DFT results

wurtzite GaN, Cr dopant on a Ga site, charge 0, spin 3/2, about C1 symmetry, nucleus: Cr with 4 N at 1.95 to 1.99 Å, part of the defect and with the most spin
functional: PBEsol on HSE06 geometries
remark: not checked against measurements
eQV_zz/h at the ⁵³Cr nucleus: -23.2 MHz

monoclinic HfO2, Cr dopant on a Hf site, charge 0, spin 1, about C1 symmetry, nucleus: Cr with 6 O at 1.80 to 2.28 Å, part of the defect and with the most spin
functional: hybrid DFT (HSE06)
remark: not checked against measurements
eQV_zz/h at the ⁵³Cr nucleus: 23.8 MHz
asymmetry of the EFG tensor: 0.60

diamond cubic Si, Cr–Al defect pair (Cr_{i}–Al_{Si}), charge 0, spin 5/2, about C3v symmetry, nucleus: Cr with 9 Si at 2.50 to 2.77 Å and 1 Al at 2.51 Å, part of the defect and with the most spin
functional: PBEsol on HSE06 geometries
remark: not checked against measurements
eQV_zz/h at the ⁵³Cr nucleus: 1.99 MHz

β-Si3N4 (space group P6_3/m, #176), Cr dopant on a Si site, charge -1, spin 3/2, about Cs symmetry, nucleus: Cr with 4 N at 1.89 to 1.91 Å, part of the defect and with the most spin
functional: PBEsol on HSE06 geometries
remark: not checked against measurements; the sign means little, as η is near 1
eQV_zz/h at the ⁵³Cr nucleus: 33.6 MHz